With r2SCAN, we obtain for BaGe4O9 (space group P321) a bulk modulus of 99 GPa.

Calculations on ordered Hf2.5Ti0.5Te2 (space group Cmmm) with r2SCAN+D4 yield a bulk modulus of 47 GPa.

With r2SCAN, we obtain for MnHfO3 (manganese hafnium oxide) (space group R-3) a bulk modulus of 161 GPa.

Calculations on GeAs2Te5 (space group Pnma) with r2SCAN+rVV10 yield a bulk modulus of 10 GPa.

With PBEsol, we obtain for TaGe2 (space group P6222) a bulk modulus of 166 GPa.

With r2SCAN, we obtain for HfTaCo5Ni intermetallic (space group Immm) a bulk modulus of 218 GPa.

With r2SCAN, we obtain for Fe4AlB6 (iron aluminum boride) (space group Cmmm) a bulk modulus of 180 GPa.

With r2SCAN, we obtain for Al2Sc2S2F7 (space group I4/mmm) a bulk modulus of 106 GPa.

Calculations on CoGaAl2O6 (space group R3) with r2SCAN yield a bulk modulus of 252 GPa.

With r2SCAN+rVV10, we obtain for Sc2Te2Se (space group R-3m) a bulk modulus of 33 GPa.

Calculations on Mn5Ga2B2 (space group Cmce) with r2SCAN yield a bulk modulus of 124 GPa.

Calculations on NiCu12Ga3 intermetallic (space group Im-3m) with r2SCAN yield a bulk modulus of 155 GPa.

Calculations on Sm(HSeO3)(SeO3)·2H2O (space group P212121) with r2SCAN+rVV10 yield a bulk modulus of 36 GPa.

With r2SCAN+rVV10, we obtain for MoB4 (molybdenum boride) (space group R-3m) a bulk modulus of 289 GPa.

Calculations on ScHf7Pt8Ge8 (space group F-43m) with r2SCAN yield a bulk modulus of 159 GPa.

Calculations on Zr5Ge3O16 (space group C2) with r2SCAN yield a bulk modulus of 219 GPa.